Computed values

## isolated slab with 6 metal-atom layers built from bulk P42/nmc HfO₂ in the (001) orientation, indexed on a 3.6 × 3.6 × 5.2 Å cell, with 1 HF taken up on each face per 25 Å² cell
HSE06 on r²SCAN+rVV10 geometries results
remark: not checked against measurements; the film left that phase as it relaxed, and what it became depends on the search
surface excess energy per unit area relative to the parent crystal and gaseous HF at 0 K, averaged over both sides: -0.316 J m-2
energy with respect to the bulk monoclinic (P21/c) phase and isolated HF at 0 K: 71.3 meV per cation
binding energy per adsorbed HF relative to the pristine film (negative for favorable binding): -2.609 eV